Computed values

Within DD-r2SCAN, a Cl atom occupying a C lattice site complexed with the C vacancy ($\mathrm{Cl_{C}}$–$\mathrm{V_{C}}$) in 4H-SiC (both defect sites at hexagonal (h) C positions, net magnetization 1 μB in charge state +2 and 0 μB in charge state +1, with charge state +2 in a metastable structure) (remark: such values missed their lab check) is found to have a structural relaxation energy of the q = +2 state from the atomic positions of the q = +1 state of 0.52 eV, an electron–phonon coupling strength (Huang–Rhys factor) in charge state +2, from the geometry of charge state +1 of 11, an effective phonon energy at charge +2, +2/+1 configuration coordinate of 41 meV, a structural relaxation energy of the q = +1 state from the atomic positions of the q = +2 state of 0.56 eV, an electron–phonon coupling strength (Huang–Rhys factor) in charge state +1, from the geometry of charge state +2 of 11 and an effective phonon energy at charge +1, +2/+1 configuration coordinate of 45 meV.
Within DD-r2SCAN, a Re atom occupying a Ga lattice site ($\mathrm{Re_{Ga}}$) in zincblende GaAs [F-43m, no. 216] (net magnetization 1 μB (q = +1), 0 μB (q = 0)) (remark: such values missed their lab check) is found to have a structural relaxation energy of the q = +1 state from the atomic positions of the q = 0 state of 0.07 eV, an electron–phonon coupling strength (Huang–Rhys factor) in charge state +1, from the geometry of charge state 0 of 3.0, an effective phonon energy at charge +1, +1/0 configuration coordinate of 21 meV, a structural relaxation energy of the q = 0 state from the atomic positions of the q = +1 state of 0.07 eV, an electron–phonon coupling strength (Huang–Rhys factor) in charge state 0, from the geometry of charge state +1 of 3.0 and an effective phonon energy at charge 0, +1/0 configuration coordinate of 21 meV.
Within HISS, Na on Hf's site in monoclinic HfO2 [P21/c] (net spin 3 μB at charge +2 and 2 μB at charge +1) (remark: the spin is unsure; the same atoms are lower as another defect; from an extrapolated curve; such values missed their lab check) is found to have a structural relaxation energy of the q = +2 state from the atomic positions of the q = +1 state of 1.35 eV and an electron–phonon coupling strength (Huang–Rhys factor) in charge state +2, from the geometry of charge state +1 of 43.
A vacancy of In in bixbyite In2O3 [Ia-3] (on the In site with 6 O neighbours at a mean 2.19 Å, net spin 1 μB at charge 0 and 0 μB at charge -1) was studied in DFT-HSE06 (remark: one charge is never the lowest (negative U); a lower electronic state was found; such values missed their lab check), where its structural relaxation energy of the q = 0 state from the atomic positions of the q = -1 state equals 1.41 eV, its electron–phonon coupling strength (Huang–Rhys factor) in charge state 0, from the geometry of charge state -1 equals 41, its effective phonon energy at charge 0, 0/-1 configuration coordinate equals 31 meV, its structural relaxation energy of the q = -1 state from the atomic positions of the q = 0 state equals 1.46 eV, its electron–phonon coupling strength (Huang–Rhys factor) in charge state -1, from the geometry of charge state 0 equals 45 and its effective phonon energy at charge -1, 0/-1 configuration coordinate equals 30 meV.
A vacancy of Hf in HfSiO4 [I41/amd] (net spin 0 μB at charge 0 and 1 μB at charge -1) was studied in HISS (remark: a lower electronic state was found; one charge is never the lowest (negative U); such values missed their lab check), where its structural relaxation energy of the q = 0 state from the atomic positions of the q = -1 state equals 3.75 eV and its structural relaxation energy of the q = -1 state from the atomic positions of the q = 0 state equals 5.29 eV.
Within HISS, P on Si's site in alpha-quartz SiO2 [P3221] (net spin 1 μB at charge 0 and 0 μB at charge -1, in a metastable form at charge 0) (remark: one charge is never the lowest (negative U); such values missed their lab check) is found to have a structural relaxation energy of the q = 0 state from the atomic positions of the q = -1 state of 3.79 eV and a structural relaxation energy of the q = -1 state from the atomic positions of the q = 0 state of 2.62 eV.
F in an interstitial position ($\mathrm{F_{i}}$) in alpha-GaN (net magnetization 1 μB (q = 0), 0 μB (q = -1)) was studied in DFT-HSE06 (remark: one charge is never the lowest (negative U); from an extrapolated curve; such values missed their lab check), where its structural relaxation energy of the q = 0 state from the atomic positions of the q = -1 state equals 1.36 eV and its electron–phonon coupling strength (Huang–Rhys factor) in charge state 0, from the geometry of charge state -1 equals 63.
Within DD-r2SCAN, Al on Si's site next to Au on Si's site in diamond cubic Si [Fd-3m] (net spin 2 μB at charge 0 and 1 μB at charge -1) (remark: the spin is unsure; such values missed their lab check) is found to have a structural relaxation energy of the q = 0 state from the atomic positions of the q = -1 state of 0.13 eV, an electron–phonon coupling strength (Huang–Rhys factor) in charge state 0, from the geometry of charge state -1 of 8.6, an effective phonon energy at charge 0, 0/-1 configuration coordinate of 15 meV, a structural relaxation energy of the q = -1 state from the atomic positions of the q = 0 state of 0.13 eV, an electron–phonon coupling strength (Huang–Rhys factor) in charge state -1, from the geometry of charge state 0 of 8.8 and an effective phonon energy at charge -1, 0/-1 configuration coordinate of 15 meV.
Within DFT-HSE06, a Li atom occupying an In lattice site ($\mathrm{Li_{In}}$) in zincblende InP (net magnetization 1 μB (q = -1), 0 μB (q = -2)) (remark: from an extrapolated curve; such values missed their lab check) is found to have a structural relaxation energy of the q = -1 state from the atomic positions of the q = -2 state of 0.22 eV and an electron–phonon coupling strength (Huang–Rhys factor) in charge state -1, from the geometry of charge state -2 of 19.
Within DD-r2SCAN, interstitial C in β-Ga2O3 [C2/m] (net spin 1 μB at charge +3 and 0 μB at charge +2, in a metastable form at charge +3) (remark: one charge is never the lowest (negative U); such values missed their lab check) is found to have a structural relaxation energy of the q = +3 state from the atomic positions of the q = +2 state of 1.85 eV and a structural relaxation energy of the q = +2 state from the atomic positions of the q = +3 state of 2.56 eV.
Within DD-r2SCAN, a substitutional Au impurity ($\mathrm{Au_{Ge}}$) in α-Ge (net magnetization 1 μB (q = 0), 0 μB (q = -1)) (remark: the spin is unsure; such values missed their lab check) is found to have a structural relaxation energy of the q = 0 state from the atomic positions of the q = -1 state of 0.04 eV, an electron–phonon coupling strength (Huang–Rhys factor) in charge state 0, from the geometry of charge state -1 of 4.0, an effective phonon energy at charge 0, 0/-1 configuration coordinate of 9 meV, a structural relaxation energy of the q = -1 state from the atomic positions of the q = 0 state of 0.05 eV, an electron–phonon coupling strength (Huang–Rhys factor) in charge state -1, from the geometry of charge state 0 of 4.6 and an effective phonon energy at charge -1, 0/-1 configuration coordinate of 11 meV.
Within DFT-HSE06, Nb on Si's site in zinc-blende SiGe [F-43m] (an ordered alloy, net spin 0 μB at charge +1 and 1 μB at charge 0) (remark: such values missed their lab check) is found to have a structural relaxation energy of the q = +1 state from the atomic positions of the q = 0 state of 0.25 eV and a structural relaxation energy of the q = 0 state from the atomic positions of the q = +1 state of 0.39 eV.